[DFT (r2SCAN)] ZrFeCo₄ intermetallic (F-43m): average volume per atom = 12.7 Å³ per atom